DFT results

According to DFT-LDA, CaPd2P2 (I4/mmm) has a DOS near E_F (about ±0.4 eV) of 0.372 states/eV per atom.
At the MS2 level, ZnMn2Se4 (I41/amd) shows a DOS near E_F (about ±0.4 eV) of 0.355 states/eV per atom, a spin polarization around the Fermi energy of 94.64 % and a largest single-site spin moment (m_max) of 3.841 μB.
According to DFT (PBE), substitutional Nb on the Ti site (Nb_{Ti}) in HfTiSe2Te2 (P3m1) (1 out of 4) (remark: doubtful) has a DOS near E_F (about ±0.4 eV) of 0.366 states/eV per atom.
At the DFT-LDA level, substitutional C on the N site (C_{N}) (next to 4 Nb and 2 Ta) in ordered Ta0.5Nb0.5N (Pmm2) (doped with 25% carbon) shows a DOS near E_F (about ±0.4 eV) of 0.327 states/eV per atom.